Computed values

r²SCAN predicts that SnHfO4 in Pmmm, #47 has a lattice thermal conductivity in its best direction at 300 K by the Boltzmann equation in r2SCAN of 36.31 W/(m K).
Measurements on SnBi2S4 (hexagonal) find a band gap of 0.54 eV. r²SCAN predicts that SnBi2S4 in Pnma, #62 has a calculated band gap of 1.01 eV.
r²SCAN predicts that PdPo7O16 in P1, #1 has a formation energy of -0.97 eV per atom.
r2SCAN+rVV10 predicts that PoTe2 in P-3m1, #164 has a volume of 35.4 Å³ per atom.